Computed values

SnInCu$_{2}$Pt$_{2}$ in I4mm; LDA; atomic volume 16.1 Å^3/atom